Compound, Space group, Theory, Result
SrRhZnSi2, I-4m2, r2SCAN meta-GGA, Sr-site V_zz -0.26 ×10²¹ V/m²; EFG asymmetry (Sr) 0.00; Sr NQCC (absolute value) 1.90 MHz; frequency of the uppermost Sr NQR line 0.317 MHz; Rh-site V_zz -1.44 ×10²¹ V/m²; EFG asymmetry (Rh) 0.00
Ni2Pd3Pt, C2/m, r2SCAN meta-GGA, magnetic moment per atom 0.52 μ_B/atom
mercury tetraborate, Pmn2_1, r2SCAN meta-GGA, n-type DOS effective mass 0.72 m_e; conduction-band effective DOS at 300 K 1.5e+19 per cm³; energy offset of the second conduction band from the first 0.40 eV; effective hole mass 3.7 m_e; valence band DOS mass 7.6 m_e; N_V (300 K) 5.3e+20 per cm³
F8IrLi2Sr, P-1, r²SCAN shifted to the HSE06 gap, theoretical excess of the optical onset over the energy gap 0.03 eV; energy at which direct absorption first reaches 10 per micrometre 5.44 eV; direct optical absorption coefficient α at λ = 589 nm 0.00 per μm; ideal solar cell efficiency for a 0.5 μm thick absorber with direct absorption only 4.7 %
Mo15Ta, Pm-3m, r2SCAN meta-GGA, NN Mo–Mo separation 2.72 Å; distance between the nearest tantalum and molybdenum atoms 2.75 Å
Mg(BC4N4)2·2H2O, I-42d, HSE06 hybrid DFT, theoretical VBM–CBM gap 7.30 eV
chromium niobate, P2/c, r²SCAN+U, m_h* at 2° from [101] 4.2 m_e; m_h* along b 4.6 m_e; m_h* at 7° from [10−1] 10 m_e
Au4Ba3Pt2, C2/m, r2SCAN meta-GGA, ε_1 at 633 nm 5.5; imaginary relative permittivity (2nk) at 633 nm 9.3
Al2AmCl8, P2/c, HSE06 hybrid DFT, theoretical VBM–CBM gap 3.05 eV
GaHf5S8, C2/m, r2SCAN meta-GGA, 11 component of the elastic stiffness tensor in Voigt notation 100 GPa; 12 component of the elastic stiffness tensor in Voigt notation 24.7 GPa; 13 component of the elastic stiffness tensor in Voigt notation 35.5 GPa; 22 component of the elastic stiffness tensor in Voigt notation 137 GPa; 23 component of the elastic stiffness tensor in Voigt notation 45.5 GPa; 33 component of the elastic stiffness tensor in Voigt notation 78.4 GPa
KTl(HF2)2, I422, r²SCAN shifted to the HSE06 gap + SOC, refractive index at 589 nm (E ⊥ c) 1.61; refractive index along the c axis at 589 nm 1.60
Hf2Mo3Si4, P2_1/c, r2SCAN meta-GGA, ε_1 at 633 nm 0.24; imaginary relative permittivity (2nk) at 633 nm 21
AcGaO5Zr, C2/c, r²SCAN shifted to the HSE06 gap, principal refractive index at 589 nm (14° from a) 1.94; principal refractive index at 589 nm (axis inclined 35° to c) 1.97; RI at 589 nm (along b) 1.98
Mg3Rh, Pmmn, r2SCAN meta-GGA, formation energy per atom -0.31 eV atom⁻¹
GaHfPtRh, I-4m2, r2SCAN meta-GGA, distance between the nearest hafnium and platinum atoms 2.78 Å; distance between the nearest hafnium and rhodium atoms 2.78 Å; distance between the nearest rhodium and gallium atoms 2.78 Å
AgF5Pd, Immm, r2SCAN meta-GGA, Bader volume averaged over Ag sites 16.9 Å³; Bader volume averaged over Pd sites 11.3 Å³; Bader volume averaged over F sites 15.0 Å³